| formula | space group | case | functional | remark | result |
|---|---|---|---|---|---|
| Ca4Cu | P-1 | neutral B interstitial, 30-atom cell | HSE06 hybrid DFT | - | DOS near E<sub>F</sub> (about ±0.4 eV) 0.727 states/eV per atom |
| CrIr<sub>3</sub> | Pm-3m, No. 221 | substitutional Nb impurity at the Ir site, 1/24 substitution | r2SCAN meta-GGA | - | DOS near E<sub>F</sub> (about ±0.4 eV) 0.721 states/eV per atom; spin polarisation near the Fermi level 29.04 %; net μ<sub>spin</sub> per cell 12.71 μ_B; highest spin moment of any atom 2.503 μ_B |
| ScZr<sub>5</sub>N<sub>6</sub> | C2/m, No. 12 | substitutional Hf impurity at the Zr site (site 3 of 3), 1/15 substitution | r2SCAN meta-GGA | - | DOS near E<sub>F</sub> (about ±0.4 eV) 0.295 states/eV per atom |
| Sc<sub>5</sub>Rh<sub>6</sub>Ga | Immm, No. 71 | neutral Sc vacancy (site 3 of 3), supercell size: 24 atoms | HISS | - | DOS near E<sub>F</sub> (about ±0.4 eV) 0.249 states/eV per atom |
| Hf<sub>2</sub>Ti<sub>2</sub>Cr<sub>3</sub>N<sub>7</sub> | R3m, No. 160 | - | BLYP | - | DOS near E<sub>F</sub> (about ±0.4 eV) 0.322 states/eV per atom; spin polarisation near the Fermi level -31.57 %; highest spin moment of any atom 2.194 μ_B |
| Hf2GaN | R3m | neutral Ga-on-Hf antisite (site 1 of 2), 28-atom cell | vdW-DF2 | - | DOS near E<sub>F</sub> (about ±0.4 eV) 0.355 states/eV per atom |
| HfZr3NbN5 | I4mm | neutral C interstitial, 50-atom cell | GGA-PBEsol | doubtful: the cells may differ in a second way, such as a distortion that only some of them made, so their differences needn't come from the stated change | DOS near E<sub>F</sub> (about ±0.4 eV) 0.297 states/eV per atom |
| Hf<sub>2</sub>ZrC<sub>2</sub> | R-3m, No. 166 | - | HSE06 hybrid DFT | - | DOS near E<sub>F</sub> (about ±0.4 eV) 0.383 states/eV per atom |